Simulation summary

| crystal | symmetry | case | theory | remark | result |
|---|---|---|---|---|---|
| moly disulfide (MoS2) | - | sheet | r2SCAN+rVV10 | - | ionization potential 6.14 eV |
| GeBi2SeTe3 | - | sheet, two layers, turned 180°, Se over a deeper Te | LDA | doubtful | work function 4.36 eV |
| TiPtSi | No. 216 | - | LDA | - | mean electronic relative permittivity 18.13; long-wavelength refractive index (mean over directions) 4.258; birefringence (extraordinary less ordinary index) 0.000 |
| NbMoNi6 | No. 25 | 1/1 superlattice | PET-OMat-S (machine-learned potential) | - | formation energy -0.20 eV/atom |
| TiNbRu4Al2 | P4/mmm | 2 + 2 superlattice | SevenNet-0 (machine-learned potential) | - | formation energy -0.71 eV/atom |
| cadmium dibromide (CdBr2) | - | sheet, two monolayers in the same orientation, bromine above cadmium | HSE06 | - | calculated band gap 4.26 eV |
| HfZrVN3 | P3m1 | - | PBE | doubtful | formation energy -1.41 eV/atom |
| BiSbTe3 | - | sheet, 180°-twisted bilayer with Te directly above non-interfacial Te | LDA | - | ionization potential 5.06 eV |